Relaxed structures from a DFT study of Ti(CH3NCH2)(N(CH3)2)2Cp adsorbed on Si/Ti-terminated C54-TiSi2(131) (axes a < b < c)

They can include metastable forms and reference structures, such as a clean host or a free molecule. Learned potentials proposed many of the starting structures, and made any amorphous part.

A slab (C11H22N3Si80Ti41), relaxed in rev-vdW-DF2 with the first 60 atoms held:
157
Lattice="15.1954 0 0 -5.8496 12.1247 0 0 0 27.5" pbc="T T F"
Si 11.738 0.119 6.04
Si 14.413 0.924 6
Ti 1.853 1.734 6.02
Si 4.489 2.544 6.04
Si 7.165 3.349 6
Ti 9.801 4.159 6.02
Si 12.437 4.969 6.04
Si -0.084 5.774 6
Ti 2.553 6.584 6.02
Si 5.189 7.394 6.04
Si 7.864 8.199 6
Ti 10.5 9.009 6.02
Si -2.059 9.819 6.04
Si 0.616 10.623 6
Ti 3.252 11.434 6.02
Si 3.791 0.17 6.575
Ti 6.427 0.98 6.595
Si 9.063 1.79 6.615
Si 11.738 2.595 6.575
Ti -0.821 3.405 6.595
Si 1.815 4.215 6.615
Si 4.49 5.019 6.575
Ti 7.126 5.83 6.595
Si 9.763 6.64 6.615
Si -2.758 7.444 6.575
Ti -0.122 8.255 6.595
Si 2.514 9.065 6.615
Si 5.189 9.869 6.575
Ti 7.826 10.679 6.595
Si -4.734 11.49 6.615
Si 10.264 0.332 8.302
Ti 12.9 1.142 8.322
Si 0.341 1.952 8.342
Si 3.016 2.757 8.302
Ti 5.652 3.567 8.322
Si 8.288 4.377 8.342
Si 10.963 5.181 8.302
Ti -1.596 5.992 8.322
Si 1.04 6.802 8.342
Si 3.715 7.606 8.302
Ti 6.351 8.417 8.322
Si 8.988 9.227 8.342
Si -3.533 10.031 8.302
Ti -0.897 10.842 8.322
Si 1.74 11.652 8.342
Ti 2.279 0.388 8.898
Si 4.915 1.198 8.918
Si 7.59 2.002 8.878
Ti 10.226 2.812 8.898
Si 12.862 3.623 8.918
Si 0.342 4.427 8.878
Ti 2.978 5.237 8.898
Si 5.614 6.048 8.918
Si 8.289 6.852 8.878
Ti 10.925 7.662 8.898
Si -1.634 8.473 8.918
Si 1.041 9.277 8.878
Ti 3.677 10.087 8.898
Si 6.313 10.898 8.918
Si 8.988 11.702 8.878
Si 14.042 2.177 10.62
Si 6.806 4.578 10.626
Si -0.43 7.018 10.588
Ti 2.204 7.805 10.637
Si 7.495 9.435 10.618
Si 0.25 11.85 10.643
Ti 8.722 0.547 10.687
Si 11.364 1.383 10.676
Ti 1.491 2.982 10.66
Si 4.11 3.778 10.689
Ti 9.422 5.41 10.671
Si 12.047 6.212 10.676
Si 4.827 8.645 10.664
Ti 10.11 10.283 10.691
Si -2.436 11.08 10.731
Si -3.136 8.701 11.144
Si 4.867 11.144 11.143
Ti 6.09 2.205 11.205
Si 11.383 3.873 11.176
Ti -1.184 4.655 11.214
Si 4.163 6.28 11.165
Ti 6.773 7.058 11.2
Si 2.178 10.288 11.183
Ti 7.464 11.921 11.17
Si 0.731 0.639 11.273
Si 3.443 1.407 11.268
Si 8.674 3.043 11.267
Si 1.423 5.454 11.268
Si 9.357 7.896 11.28
Ti -0.477 9.494 11.329
Ti -1.941 7.187 12.833
Si 10.006 1.586 12.898
Ti 12.514 2.392 12.871
Si -0.095 3.143 12.92
Si 2.759 3.987 12.879
Ti 5.279 4.796 12.871
Si 10.697 6.428 12.888
Si 0.7 7.923 12.888
Si 3.429 8.844 12.908
Ti 5.959 9.653 12.871
Si 7.206 0.713 12.961
Si 7.868 5.579 12.964
Si 8.513 10.447 12.955
Si -3.955 11.386 13.031
Ti -1.242 12.034 13.077
Si -2.163 9.632 13.307
Ti 9.892 4.081 13.447
Ti 2.688 6.481 13.426
Ti 3.418 11.345 13.383
Si 14.375 0.735 13.461
Si 4.639 2.406 13.461
Si 7.234 3.198 13.495
Si 12.552 4.828 13.524
Si -0.004 5.628 13.508
Si 5.33 7.243 13.51
Si 7.896 8.035 13.472
Si 0.917 10.407 13.47
Si 6.04 12.099 13.506
Ti 10.544 8.954 13.57
Ti 1.866 1.772 13.935
C 0.076 10.375 15.208
H -0.393 9.376 15.273
N -0.921 11.469 15.251
Ti -2.964 10.841 15.445
H 1.823 4.499 15.582
N 10.697 9.215 15.593
H -0.455 3.082 15.659
C 1.759 3.427 15.739
C 0.55 2.68 15.772
H 9.231 10.737 15.807
H 6.475 0.627 15.94
H -3.186 7.557 15.853
C 2.829 2.557 16.004
H 0.791 10.451 16.046
C 0.874 1.339 16.087
H 3.865 2.866 16.1
C 5.436 0.352 16.2
C 2.296 1.247 16.209
H 4.85 1.269 16.154
H 0.153 0.547 16.264
H 10.302 7.23 16.267
C 11.104 7.991 16.304
H 8.683 9.122 16.277
C 9.551 9.808 16.302
H 2.869 0.468 16.723
H -1.251 9.143 17.066
H -0.422 12.091 17.236
H -3.882 8.22 17.364
H 9.796 10.008 17.36
N -2.747 10.609 17.422
C -1.703 9.712 17.889
H -4.274 11.829 18.257
H -0.889 10.254 18.415
H -2.108 8.972 18.608
C -3.452 11.167 18.561
H -3.883 10.372 19.203
H -2.767 11.757 19.207

A slab (C11H22N3Si80Ti41), relaxed in rev-vdW-DF2 with the first 60 atoms held:
157
Lattice="15.1954 0 0 -5.8496 12.1247 0 0 0 27.5" pbc="T T F"
Si 11.738 0.119 6.04
Si 14.413 0.924 6
Ti 1.853 1.734 6.02
Si 4.489 2.544 6.04
Si 7.165 3.349 6
Ti 9.801 4.159 6.02
Si 12.437 4.969 6.04
Si -0.084 5.774 6
Ti 2.553 6.584 6.02
Si 5.189 7.394 6.04
Si 7.864 8.199 6
Ti 10.5 9.009 6.02
Si -2.059 9.819 6.04
Si 0.616 10.623 6
Ti 3.252 11.434 6.02
Si 3.791 0.17 6.575
Ti 6.427 0.98 6.595
Si 9.063 1.79 6.615
Si 11.738 2.595 6.575
Ti -0.821 3.405 6.595
Si 1.815 4.215 6.615
Si 4.49 5.019 6.575
Ti 7.126 5.83 6.595
Si 9.763 6.64 6.615
Si -2.758 7.444 6.575
Ti -0.122 8.255 6.595
Si 2.514 9.065 6.615
Si 5.189 9.869 6.575
Ti 7.826 10.679 6.595
Si -4.734 11.49 6.615
Si 10.264 0.332 8.302
Ti 12.9 1.142 8.322
Si 0.341 1.952 8.342
Si 3.016 2.757 8.302
Ti 5.652 3.567 8.322
Si 8.288 4.377 8.342
Si 10.963 5.181 8.302
Ti -1.596 5.992 8.322
Si 1.04 6.802 8.342
Si 3.715 7.606 8.302
Ti 6.351 8.417 8.322
Si 8.988 9.227 8.342
Si -3.533 10.031 8.302
Ti -0.897 10.842 8.322
Si 1.74 11.652 8.342
Ti 2.279 0.388 8.898
Si 4.915 1.198 8.918
Si 7.59 2.002 8.878
Ti 10.226 2.812 8.898
Si 12.862 3.623 8.918
Si 0.342 4.427 8.878
Ti 2.978 5.237 8.898
Si 5.614 6.048 8.918
Si 8.289 6.852 8.878
Ti 10.925 7.662 8.898
Si -1.634 8.473 8.918
Si 1.041 9.277 8.878
Ti 3.677 10.087 8.898
Si 6.313 10.898 8.918
Si 8.988 11.702 8.878
Si 14.045 2.149 10.642
Si 6.793 4.602 10.627
Si -0.445 7.008 10.626
Si 7.516 9.44 10.605
Si 0.246 11.856 10.616
Ti 8.709 0.568 10.664
Si 11.362 1.368 10.709
Ti 1.474 2.973 10.691
Si 4.119 3.811 10.677
Ti 9.425 5.41 10.664
Si 12.061 6.208 10.689
Ti 2.177 7.838 10.677
Si 4.808 8.635 10.688
Ti 10.142 10.237 10.657
Si -2.429 11.072 10.674
Si 3.467 1.448 11.149
Si 0.773 0.594 11.201
Ti 6.063 2.214 11.154
Si 8.678 3.058 11.241
Si 11.387 3.834 11.205
Ti -1.154 4.63 11.191
Si 4.139 6.299 11.179
Ti 6.773 7.071 11.242
Si -3.092 8.708 11.174
Ti -0.477 9.484 11.205
Si 4.818 11.12 11.159
Si 1.426 5.471 11.269
Si 9.371 7.885 11.28
Si 2.108 10.32 11.281
Ti 7.479 11.915 11.319
Si 7.126 0.748 12.938
Si 9.856 1.612 12.898
Si 2.763 4.011 12.896
Ti 5.269 4.833 12.884
Si 10.685 6.415 12.904
Ti -1.968 7.235 12.883
Si 3.443 8.872 12.91
Ti 6.015 9.619 12.86
Si 8.656 10.389 12.933
Si -3.809 11.272 12.915
Ti -1.282 12.086 12.872
Ti 12.496 2.361 13.042
Si -0.053 3.137 12.953
Si 7.899 5.584 12.994
Si 0.624 8.005 12.964
Si 5.794 12.066 13.305
Ti 2.013 1.651 13.393
Si 7.155 3.187 13.381
Si 12.581 4.85 13.391
Ti 2.647 6.507 13.445
Si 14.661 0.747 13.528
Si 4.664 2.409 13.515
Si -0.006 5.625 13.478
Si 5.29 7.267 13.53
Si 7.967 8.058 13.532
Ti 10.632 8.907 13.454
Si -1.92 9.68 13.519
Si 0.648 10.462 13.464
Ti 9.899 4.032 13.609
Ti 3.316 11.405 13.641
C 13.738 0.822 15.248
N 12.769 1.944 15.277
H 7.388 11.968 15.376
Ti 10.715 1.547 15.46
N 9.74 3.496 15.639
H -0.854 3.311 15.701
H 11.208 5.065 15.683
N 3.672 11.885 15.668
H 7.528 0.543 15.812
H 3.902 9.763 15.905
H 7.951 2.383 15.971
H 5.427 10.689 15.959
H 14.467 0.918 16.072
C 13.358 3.013 16.109
H 12.731 3.909 16.111
H 7.769 4.137 16.133
C 4.368 10.71 16.249
C 8.45 3.289 16.329
C 10.345 4.698 16.26
H 9.599 5.512 16.305
H 1.844 10.966 16.279
C 2.338 11.954 16.323
H 13.507 2.671 17.148
H 10.684 4.498 17.294
H 4.306 10.742 17.348
H 8.297 0.114 17.382
H 8.6 3.216 17.417
H 11.332 2.673 17.63
H 13.076 0.6 17.658
C 11.048 1.624 17.775
C 12.078 0.639 18.081
C 9.955 1.32 18.687
H 9.043 1.899 18.81
C 5.746 11.894 19.039
C 10.279 0.194 19.418
H 6.275 11.032 19.442
H 3.799 11.838 20.165

A slab (C11H22N3Si80Ti41), relaxed in rev-vdW-DF2 with the first 60 atoms held:
157
Lattice="15.1954 0 0 -5.8496 12.1247 0 0 0 27.5" pbc="T T F"
Si 11.738 0.119 6.04
Si 14.413 0.924 6
Ti 1.853 1.734 6.02
Si 4.489 2.544 6.04
Si 7.165 3.349 6
Ti 9.801 4.159 6.02
Si 12.437 4.969 6.04
Si -0.084 5.774 6
Ti 2.553 6.584 6.02
Si 5.189 7.394 6.04
Si 7.864 8.199 6
Ti 10.5 9.009 6.02
Si -2.059 9.819 6.04
Si 0.616 10.623 6
Ti 3.252 11.434 6.02
Si 3.791 0.17 6.575
Ti 6.427 0.98 6.595
Si 9.063 1.79 6.615
Si 11.738 2.595 6.575
Ti -0.821 3.405 6.595
Si 1.815 4.215 6.615
Si 4.49 5.019 6.575
Ti 7.126 5.83 6.595
Si 9.763 6.64 6.615
Si -2.758 7.444 6.575
Ti -0.122 8.255 6.595
Si 2.514 9.065 6.615
Si 5.189 9.869 6.575
Ti 7.826 10.679 6.595
Si -4.734 11.49 6.615
Si 10.264 0.332 8.302
Ti 12.9 1.142 8.322
Si 0.341 1.952 8.342
Si 3.016 2.757 8.302
Ti 5.652 3.567 8.322
Si 8.288 4.377 8.342
Si 10.963 5.181 8.302
Ti -1.596 5.992 8.322
Si 1.04 6.802 8.342
Si 3.715 7.606 8.302
Ti 6.351 8.417 8.322
Si 8.988 9.227 8.342
Si -3.533 10.031 8.302
Ti -0.897 10.842 8.322
Si 1.74 11.652 8.342
Ti 2.279 0.388 8.898
Si 4.915 1.198 8.918
Si 7.59 2.002 8.878
Ti 10.226 2.812 8.898
Si 12.862 3.623 8.918
Si 0.342 4.427 8.878
Ti 2.978 5.237 8.898
Si 5.614 6.048 8.918
Si 8.289 6.852 8.878
Ti 10.925 7.662 8.898
Si -1.634 8.473 8.918
Si 1.041 9.277 8.878
Ti 3.677 10.087 8.898
Si 6.313 10.898 8.918
Si 8.988 11.702 8.878
Si 14.042 2.146 10.644
Si 6.793 4.603 10.625
Si -0.444 7.008 10.627
Si 7.518 9.441 10.606
Si 0.246 11.855 10.613
Ti 8.71 0.567 10.658
Si 11.357 1.367 10.713
Ti 1.473 2.971 10.69
Si 4.12 3.809 10.676
Ti 9.426 5.41 10.662
Si 12.063 6.209 10.687
Ti 2.176 7.837 10.67
Si 4.808 8.635 10.684
Ti 10.143 10.236 10.656
Si -2.428 11.07 10.673
Si 3.467 1.446 11.149
Si 0.772 0.592 11.202
Ti 6.065 2.213 11.155
Si 8.677 3.057 11.239
Si 11.391 3.835 11.203
Ti -1.153 4.628 11.187
Si 4.138 6.298 11.179
Ti 6.771 7.071 11.246
Si -3.091 8.707 11.174
Ti -0.475 9.484 11.209
Si 4.814 11.123 11.171
Si 1.427 5.47 11.266
Si 9.371 7.885 11.281
Si 2.107 10.323 11.29
Ti 7.472 11.914 11.332
Si 7.131 0.738 12.93
Si 9.859 1.611 12.895
Si 2.765 4.007 12.893
Ti 5.271 4.831 12.884
Si 10.689 6.414 12.9
Ti -1.966 7.233 12.882
Si 3.439 8.857 12.882
Ti 6.018 9.615 12.859
Si 8.659 10.385 12.932
Si -3.809 11.27 12.917
Ti -1.28 12.083 12.869
Ti 12.493 2.358 13.045
Si -0.056 3.138 12.954
Si 7.901 5.582 12.988
Si 0.631 8.01 12.975
Si 5.783 12.061 13.337
Ti 2.013 1.65 13.393
Si 7.16 3.18 13.386
Si 12.592 4.844 13.391
Ti 2.647 6.5 13.443
Si 14.667 0.745 13.526
Si 4.669 2.406 13.517
Si -0.006 5.623 13.473
Si 5.277 7.268 13.538
Si 7.968 8.057 13.529
Ti 10.633 8.905 13.455
Si -1.92 9.677 13.519
Si 0.649 10.457 13.483
Ti 9.903 4.038 13.595
Ti 3.316 11.389 13.673
C 13.735 0.792 15.239
H 3.716 9.98 15.187
N 12.786 1.93 15.285
H 7.364 11.945 15.323
Ti 10.709 1.611 15.482
H -0.787 3.238 15.709
N 9.801 3.624 15.653
H 11.419 5.04 15.741
N 3.511 12.076 15.681
H 7.489 0.981 15.77
H 7.886 2.733 15.982
C 3.974 10.732 16.015
H 14.451 0.847 16.079
C 13.42 2.967 16.123
H 7.921 4.494 16.15
H 5.058 10.674 16.146
H 1.536 11.38 16.114
H 12.827 3.883 16.153
C 8.008 0.155 16.267
C 8.492 3.567 16.342
C 10.502 4.772 16.282
H 9.843 5.658 16.276
H 3.468 10.33 16.906
H 13.572 2.599 17.154
H 8.092 0.351 17.347
H 10.761 4.558 17.336
H 8.63 3.469 17.431
H 12.859 0.422 17.474
H 11.459 2.726 17.72
C 11.031 1.724 17.796
C 11.857 0.538 17.872
C 9.893 1.466 18.649
C 5.355 11.725 18.665
H 9.098 2.17 18.884
H 5.714 10.721 18.89
C 9.994 0.177 19.15
H 3.423 11.81 19.802

A slab (C11H22N3Si80Ti41), relaxed in rev-vdW-DF2 with the first 60 atoms held:
157
Lattice="15.1954 0 0 -5.8496 12.1247 0 0 0 27.5" pbc="T T F"
Si 11.738 0.119 6.04
Si 14.413 0.924 6
Ti 1.853 1.734 6.02
Si 4.489 2.544 6.04
Si 7.165 3.349 6
Ti 9.801 4.159 6.02
Si 12.437 4.969 6.04
Si -0.084 5.774 6
Ti 2.553 6.584 6.02
Si 5.189 7.394 6.04
Si 7.864 8.199 6
Ti 10.5 9.009 6.02
Si -2.059 9.819 6.04
Si 0.616 10.623 6
Ti 3.252 11.434 6.02
Si 3.791 0.17 6.575
Ti 6.427 0.98 6.595
Si 9.063 1.79 6.615
Si 11.738 2.595 6.575
Ti -0.821 3.405 6.595
Si 1.815 4.215 6.615
Si 4.49 5.019 6.575
Ti 7.126 5.83 6.595
Si 9.763 6.64 6.615
Si -2.758 7.444 6.575
Ti -0.122 8.255 6.595
Si 2.514 9.065 6.615
Si 5.189 9.869 6.575
Ti 7.826 10.679 6.595
Si -4.734 11.49 6.615
Si 10.264 0.332 8.302
Ti 12.9 1.142 8.322
Si 0.341 1.952 8.342
Si 3.016 2.757 8.302
Ti 5.652 3.567 8.322
Si 8.288 4.377 8.342
Si 10.963 5.181 8.302
Ti -1.596 5.992 8.322
Si 1.04 6.802 8.342
Si 3.715 7.606 8.302
Ti 6.351 8.417 8.322
Si 8.988 9.227 8.342
Si -3.533 10.031 8.302
Ti -0.897 10.842 8.322
Si 1.74 11.652 8.342
Ti 2.279 0.388 8.898
Si 4.915 1.198 8.918
Si 7.59 2.002 8.878
Ti 10.226 2.812 8.898
Si 12.862 3.623 8.918
Si 0.342 4.427 8.878
Ti 2.978 5.237 8.898
Si 5.614 6.048 8.918
Si 8.289 6.852 8.878
Ti 10.925 7.662 8.898
Si -1.634 8.473 8.918
Si 1.041 9.277 8.878
Ti 3.677 10.087 8.898
Si 6.313 10.898 8.918
Si 8.988 11.702 8.878
Si 14.042 2.177 10.62
Si 6.805 4.578 10.626
Si -0.43 7.018 10.589
Ti 2.203 7.805 10.638
Si 7.495 9.434 10.618
Si 0.25 11.85 10.643
Ti 8.722 0.547 10.687
Si 11.364 1.383 10.676
Ti 1.49 2.982 10.661
Si 4.109 3.779 10.69
Ti 9.422 5.41 10.671
Si 12.047 6.212 10.676
Si 4.827 8.645 10.664
Ti 10.111 10.283 10.691
Si -2.436 11.079 10.731
Si -3.137 8.701 11.144
Si 4.867 11.144 11.143
Ti 6.09 2.204 11.204
Si 11.382 3.873 11.176
Ti -1.184 4.655 11.214
Si 4.163 6.28 11.165
Ti 6.773 7.058 11.2
Si 2.178 10.288 11.183
Ti 7.464 11.92 11.17
Si 0.731 0.639 11.274
Si 3.442 1.407 11.267
Si 8.674 3.043 11.267
Si 1.423 5.454 11.268
Si 9.358 7.896 11.28
Ti -0.476 9.494 11.329
Ti -1.941 7.187 12.834
Si 10.006 1.586 12.897
Ti 12.513 2.392 12.871
Si -0.096 3.142 12.92
Si 2.757 3.988 12.882
Ti 5.279 4.796 12.871
Si 10.697 6.428 12.889
Si 0.699 7.924 12.891
Si 3.429 8.845 12.908
Ti 5.959 9.653 12.871
Si 7.207 0.713 12.959
Si 7.868 5.579 12.964
Si 8.513 10.446 12.955
Si -3.954 11.384 13.03
Ti -1.242 12.035 13.076
Si -2.162 9.632 13.308
Ti 9.892 4.081 13.447
Ti 2.688 6.481 13.426
Ti 3.418 11.345 13.383
Si 14.373 0.734 13.459
Si 4.636 2.407 13.458
Si 7.233 3.198 13.494
Si 12.552 4.828 13.524
Si -0.006 5.627 13.508
Si 5.33 7.243 13.51
Si 7.895 8.034 13.471
Si 0.917 10.407 13.472
Si 6.039 12.099 13.506
Ti 10.545 8.954 13.572
Ti 1.865 1.769 13.934
C 0.075 10.382 15.211
N -0.918 11.48 15.249
H -0.398 9.384 15.278
Ti -2.96 10.845 15.444
H 1.774 4.488 15.587
N 10.704 9.208 15.595
H -0.474 3.027 15.668
C 1.732 3.415 15.744
C 0.538 2.645 15.779
H 9.198 10.693 15.807
H 6.486 0.629 15.936
H -3.148 7.575 15.854
C 2.82 2.565 16.002
H 0.789 10.457 16.049
C 0.889 1.31 16.089
H 4.866 1.29 16.129
H 3.851 2.893 16.093
C 5.442 0.368 16.191
C 2.313 1.245 16.206
H 0.185 0.503 16.263
H 10.347 7.215 16.266
C 11.134 7.991 16.304
H 8.699 9.068 16.296
C 9.548 9.778 16.307
H 2.903 0.474 16.712
H -1.221 9.172 17.091
H -0.427 12.117 17.231
H -3.857 8.222 17.365
H 9.795 9.994 17.361
N -2.744 10.616 17.422
C -1.693 9.737 17.906
H -4.29 11.827 18.236
H -0.894 10.295 18.439
H -2.094 8.995 18.625
C -3.465 11.174 18.551
H -3.894 10.378 19.194
H -2.791 11.775 19.199
